r²SCAN+rVV10 gives Al on the Ga site in CuGaGe (F$\bar{4}$3m) (substitution level 1/8) a DOS within ~0.4 eV of E$_F$ of 0.306 states/eV per atom.
GGA-PBEsol predicts that a neutral native Zn interstitial in Sr$_3$Pt$_7$Zn$_2$ (C2/m) (48-atom host supercell) has a DOS within ~0.4 eV of E$_F$ of 0.421 states/eV per atom.
r²SCAN+D3(BJ) predicts that neutral antisite Te on the Pt sublattice (site 3 of 4) in TiPt$_4$Se$_8$Te$_2$ (P3m1) (45-atom host supercell) (remark: doubtful: the average over energy may be far from the value at the Fermi level itself, and can even change the other way) has a DOS within ~0.4 eV of E$_F$ of 0.377 states/eV per atom.
MS0 gives Au$_6$In (P4/mmm) (remark: doubtful: the k-mesh, or the interpolation on it, may be too coarse) a DOS within ~0.4 eV of E$_F$ of 0.320 states/eV per atom.
r2SCAN meta-GGA predicts that Sr$_2$Ir$_3$Rh (R$\bar{3}$m) has a DOS within ~0.4 eV of E$_F$ of 0.936 states/eV per atom.
HSE03 gives neutral antisite Li on the Nb sublattice in LiBa$_3$Nb$_2$O$_9$ (P$\bar{3}$m1) (30-atom host supercell) a DOS within ~0.4 eV of E$_F$ of 0.650 states/eV per atom.
r2SCAN meta-GGA predicts that a neutral Sn vacancy defect (site 6 of 6) in ordered Sn$_{0.375}$Ge$_{0.5625}$Si$_{0.0625}$ (Cm) (32-atom host supercell) (remark: doubtful: a label or description may not fit the structure that was computed) has a DOS within ~0.4 eV of E$_F$ of 0.202 states/eV per atom.
HISS gives Ca$_2$RhIr$_3$Sn$_4$ (P$\bar{4}$m2) a DOS within ~0.4 eV of E$_F$ of 0.366 states/eV per atom.
HSE06 hybrid DFT predicts that a neutral Nb-on-W antisite in Nb6WAl (Pm-3) (32-atom cell) has a DOS within ~0.4 eV of E$_F$ of 0.667 states/eV per atom.
HSE06 hybrid DFT gives neutral antisite Cu on the Sn sublattice (site 2 of 2) in Pd$_{12}$CuSn$_3$ (P4/mmm) (32-atom host supercell) a DOS within ~0.4 eV of E$_F$ of 0.478 states/eV per atom.
r2SCAN meta-GGA predicts that Ge on the C site (site 2 of 4) in Ta$_4$Nb$_3$C$_7$ (R$\bar{3}$m) (3.57% Ge substitution) has a DOS within ~0.4 eV of E$_F$ of 0.318 states/eV per atom.
GGA-PBEsol predicts that MnAl$_{10}$Au$_2$ (C2/m) (distant dopant pair) has a DOS within ~0.4 eV of E$_F$ of 0.440 states/eV per atom, a spin polarisation near the Fermi level of -1.63 %, a total magnetization of the cell of 0.340 Bohr magnetons, a maximum local spin moment of 0.345 Bohr magnetons and an energy change ΔE on forming the pair from isolated defects of 0.021 eV.
GGA-PBEsol predicts that Ru on the Ir site in TiIr$_2$Al$_8$ (Immm) (substitution level 1/6) has a DOS within ~0.4 eV of E$_F$ of 0.382 states/eV per atom.
r2SCAN meta-GGA gives Bi on the Ge site in Pd$_2$Ge (I4/mmm) (substitution level 1/8) a DOS within ~0.4 eV of E$_F$ of 0.370 states/eV per atom.
HSE12 predicts that CaLaPdCu (Amm2) has a DOS within ~0.4 eV of E$_F$ of 0.518 states/eV per atom.
GGA-PBEsol gives a neutral Mn vacancy defect in VCr$_2$Mn (F$\bar{4}$3m) (32-atom host supercell) a DOS within ~0.4 eV of E$_F$ of 0.737 states/eV per atom, a total magnetization of the cell of 0.000 Bohr magnetons and a maximum local spin moment of 0.000 Bohr magnetons.
r2SCAN meta-GGA gives B substituting for P (site 1 of 2) in MgPtP (Pmc21) (1 in 8) a DOS within ~0.4 eV of E$_F$ of 0.207 states/eV per atom.
r²SCAN+rVV10 predicts that vanadium on the Ni site in perovskite LaNiO$_3$ (R$\bar{3}$c) (25% V substitution) (remark: doubtful: the average over energy may be far from the value at the Fermi level itself, and can even change the other way) has a DOS within ~0.4 eV of E$_F$ of 0.227 states/eV per atom and a spin polarisation near the Fermi level of 54.74 %.
r2SCAN meta-GGA gives neutral antisite Ti on the Cr sublattice in TiCrN (P4/nmm) (24-atom host supercell) a DOS within ~0.4 eV of E$_F$ of 0.530 states/eV per atom.
MGGAC predicts that a neutral Sr vacancy in SrAl3Si (I4mm) (45-atom cell) has a DOS within ~0.4 eV of E$_F$ of 0.275 states/eV per atom.
r²SCAN+rVV10 predicts that a neutral Co vacancy defect (next to 8 Co and 4 Pd) in Co$_3$Pd (P4/mmm) (32-atom host supercell) has a DOS within ~0.4 eV of E$_F$ of 0.814 states/eV per atom, a spin polarisation near the Fermi level of -64.25 %, a total magnetization of the cell of 46.63 Bohr magnetons and a maximum local spin moment of 2.105 Bohr magnetons.
r²SCAN+SOC gives Rh$_2$AgZn$_3$ (P4/mmm) a DOS within ~0.4 eV of E$_F$ of 0.278 states/eV per atom.
SOGGA predicts that Co on the Al site (next to 8 Al and 4 Ti) in HfGa2-type TiAl$_2$ (substitution level 1/16) has a DOS within ~0.4 eV of E$_F$ of 0.539 states/eV per atom.
HSEsol predicts that AuSn$_3$Sb (P2$_1$/c) has a DOS within ~0.4 eV of E$_F$ of 0.337 states/eV per atom.